Simulation summary

CuScBiCrO6 (Cm) by PET-OMat-S (machine-learned potential) (remark: doubtful: the cell and its end members may not have kept one structure) => energy of mixing from CuBi2CrO6 and CuSc2CrO6 in the C2/m structure 20.73 meV/atom